r²SCAN run on NiCa in No. 166, H in an interstitial position (Hᵢ) finished: change in the cell's net magnetic moment due to a single hydrogen interstitial = -0.27 Bohr magnetons
HSE06 run on Cu₂SiTe₃ in No. 36 finished: cell volume per atom = 26.3 Å3/atom